Formula, Case, Theory, Remark, Result
clean Mo(110) surface, "surface Mo atom (bonded to 10 Mo, and to 2 C and O of the adsorbate; 0.1 Å above the adsorbate-free surface's top heavy atom) beside intact adsorbed 2,2,6,6-tetramethyl-3,5-heptanedione (enol), 0.65 nm⁻² coverage", r2SCAN on r2SCAN+rVV10 geometries, -, "ground-state partial charge on Mo from Bader analysis 0.28 e; net Bader charge of the core-ionized molybdenum atom, core-hole charge included -0.17 e"
Mo atom dissolved interstitially in amorphous Al₃O₃N, "in charge state +2, mean value across supercells", DFT-r2SCAN, a learned potential made the glass, Bader charge of Mo at the transition state of migration 1.30 e; total magnetic moment at the transition state of migration 4 μB; nearest-neighbor distance of Mo at the transition state of migration 2.05 angstrom; strain energy of the glass at the transition state of migration 5.33 eV
clean Al(111) surface, "Mo atom (in C6MoO5; bonded to 6 C) of reacted Mo(CO)6 (split into C6MoO5 (on Al) and O (on Al)), 0.91 nm⁻² coverage", r2SCAN on r2SCAN+rVV10 geometries, other products may be lower, "ground-state partial charge on Mo from Bader analysis 1.36 e; net Bader charge of the core-ionized molybdenum atom, core-hole charge included 1.06 e; increase in the adsorbate's Bader electron population with the core hole (an overestimate of the charge transfer) 0.59"
(2×2)-O_hcp/Ru(0001) at θ_O = 0.25, "Mo atom (bonded to 3 C, and to O and 3 Ru of the surface) of intact adsorbed Mo(C6H6)2, 0.99 nm⁻² coverage", r2SCAN on r2SCAN+rVV10 geometries, "partly dissociated, with a bond stretched by over 18%; at best metastable, as a reacted form is lower; a bond of the surface opens", "ground-state partial charge on Mo from Bader analysis 1.20 e; net Bader charge of the core-ionized molybdenum atom, core-hole charge included 0.78 e; increase in the adsorbate's Bader electron population with the core hole (an overestimate of the charge transfer) 1.28"
"AlN(10-10), with one NH2 on each top Al and one H on each top N", "Mo atom (bonded to 2 O and 2 Cl, and to 2 N of the surface) of intact adsorbed MoO2Cl2, coverage 1.08 per nm²", r2SCAN on r2SCAN+rVV10 geometries, -, ground-state partial charge on Mo from Bader analysis 2.53 e